Computed values

Zr₃TaSi₂ [Fmm2, No. 42], (110)-oriented surface, thickness t = 9.0 Å by rMS-RPBEl (remark: doubtful: it includes the strain energy of another functional's geometry) → γ_surf 2.21 J/m2
In₃P₂As [C2, No. 5], (100)-oriented surface, thickness t = 12.6 Å by PET-OMAD-S (machine-learned potential) → γ_surf 0.61 J/m2
Y₂CoSi₂ [C2/m, No. 12], (010)-oriented surface, thickness t = 6.1 Å by hybrid DFT (HSE06) (remark: doubtful: it includes the strain energy of another functional's geometry) → γ_surf 1.65 J/m2
Pb₅CdS₆ [C2/m, No. 12], (100)-oriented surface, thickness t = 10.1 Å by DFT-PBEsol → γ_surf 0.53 J/m2
Pt₂Au₂Cu₃ [P1̄, No. 2], (100)-oriented surface, thickness t = 8.1 Å by vdW-DF3-opt1 (remark: doubtful: it includes the strain energy of another functional's geometry) → γ_surf 1.79 J/m2
VMo [P4/nmm], (001) surface, 12.2 Å film by r2SCAN+D3(BJ)+SOC (remark: doubtful: it includes the strain energy of another functional's geometry) → γ_surf 4.08 J/m2
HfV₆Ge₆ [P6/mmm, No. 191], (101̄1)-oriented surface, thickness t = 3.9 Å by DFT-PBEsol → γ_surf 1.89 J/m2
CsCuF3 [P4/mbm], (100) surface, 6.4 Å film by r2SCAN+rVV10 → γ_surf 0.42 J/m2
Ti3Co5Al2 [P4/mmm], (110) surface, 4.1 Å film by DFT (r2SCAN) (remark: doubtful) → γ_surf 2.26 J/m2
SrLaCoH₆ [F4̄3m, No. 216], (110)-oriented surface, thickness t = 10.3 Å by hybrid DFT (HSE06) (remark: doubtful: it includes the strain energy of another functional's geometry) → γ_surf 0.87 J/m2
RuZn₃ [I4/mmm, No. 139], (100)-oriented surface, thickness t = 7.4 Å by DFT (LDA) (remark: doubtful: it includes the strain energy of another functional's geometry) → γ_surf 2.38 J/m2
Au3Ag2In [P-6m2], (11-20) surface, 8.9 Å film by hybrid DFT (HSE06) (remark: doubtful: it includes the strain energy of another functional's geometry) → γ_surf 0.68 J/m2
Mg₂Cd₃Se₂Te₃ [Cm, No. 8], (010)-oriented surface, thickness t = 8.9 Å by BEEF-vdW (remark: doubtful: it includes the strain energy of another functional's geometry) → γ_surf 0.32 J/m2
CaY₂Te₃ [P3̄m1, No. 164], (112̄0)-oriented surface, thickness t = 6.5 Å by DFT (r2SCAN) → γ_surf 0.75 J/m2
Cu₂GeSe₂Te [Imm2, No. 44], (100)-oriented surface, thickness t = 6.1 Å by MACE-MPA-0 (machine-learned potential) → γ_surf 0.27 J/m2
Zn₂ZrF₈ [C2/m, No. 12], (110)-oriented surface, thickness t = 11.2 Å by vdW-DF3-opt2 (remark: doubtful: it includes the strain energy of another functional's geometry) → γ_surf 0.79 J/m2
Fe3C-type Pt₃Si, (100)-oriented surface, thickness t = 5.5 Å by HSEsol (remark: doubtful: it includes the strain energy of another functional's geometry) → γ_surf 2.05 J/m2
Sr₂YSbO₆ [P2₁/c, No. 14], (010)-oriented surface, thickness t = 5.9 Å by hybrid DFT (HSE06) → γ_surf 1.19 J/m2
Sc₃PdGe₃ [C2/m, No. 12], (001)-oriented surface, thickness t = 12.3 Å by DFT (r2SCAN) → γ_surf 1.37 J/m2
Y₆ZnSe₅ [C2/m, No. 12], (010)-oriented surface, thickness t = 6.1 Å by PET-MAD-S 1.6 (machine-learned potential) → γ_surf 0.98 J/m2
CrRu3 [P-6m2], (11-20) surface, 8.0 Å film by r2SCAN+rVV10 → γ_surf 3.50 J/m2
LuBiO₃ [Pnma, No. 62], (100)-oriented surface, thickness t = 9.1 Å by SevenNet-0+D3(BJ) (machine-learned potential) → γ_surf 1.17 J/m2
HfTa2Nb2 [R-3m], (10-11) surface, 11.7 Å film by BEEF-vdW (remark: doubtful: it includes the strain energy of another functional's geometry) → γ_surf 2.57 J/m2
MgAgBi [P4/nmm, No. 129], (001)-oriented surface, thickness t = 6.9 Å by hybrid DFT (HSE06) (remark: doubtful: it includes the strain energy of another functional's geometry) → γ_surf 0.31 J/m2
ZrNb₂C₂ [Immm, No. 71], (100)-oriented surface, thickness t = 9.7 Å by rVV10 (remark: doubtful: it includes the strain energy of another functional's geometry) → γ_surf 3.23 J/m2
PtNi₂Cu₃ [Cm, No. 8], (010)-oriented surface, thickness t = 5.2 Å by hybrid DFT (HSE06) (remark: doubtful: it includes the strain energy of another functional's geometry) → γ_surf 1.13 J/m2
Fe₃B [Pnma, No. 62], (010)-oriented surface, thickness t = 6.5 Å by DFT-PBEsol → γ_surf 3.35 J/m2
LaCN₂F [P2₁/m, No. 11], (110)-oriented surface, thickness t = 6.3 Å by r2SCAN+rVV10 → γ_surf 0.73 J/m2
K₂CdCl₄ [C2/m, No. 12], (100)-oriented surface, thickness t = 11.5 Å by DFT (LDA) (remark: doubtful: it includes the strain energy of another functional's geometry) → γ_surf 0.22 J/m2
SrCaZnP2 [Cmc21], (010) surface, 8.0 Å film by DFT-PBEsol → γ_surf 0.90 J/m2
NaLiZnSe₂ [C2/m, No. 12], (110)-oriented surface, thickness t = 3.8 Å by hybrid DFT (HSE06) → γ_surf 0.30 J/m2
SrLa₂ [I4/mmm, No. 139], (110)-oriented surface, thickness t = 7.9 Å by r2SCAN+SOC → γ_surf 0.58 J/m2